We ran HSE on UCd2MgO6 in P21/c and found that its computed smallest valence-to-conduction band separation at the same k-point is 3.54 eV, its computed band gap with SOC is 3.32 eV and its computed direct band gap with SOC is 3.34 eV.

When CaMoO3 in P-1 is calculated with r2SCAN+U, the computed smallest valence-to-conduction band separation at the same k-point is 1.19 eV.

We ran HSE on VLi3Se4 in P-43m and found that its computed smallest valence-to-conduction band separation at the same k-point is 2.72 eV and its computed band gap with SOC is 2.44 eV.

When NbOF3 (niobium oxytrifluoride) in Immm is calculated with HSE, the computed smallest valence-to-conduction band separation at the same k-point is 3.83 eV and the computed band gap with SOC is 3.82 eV.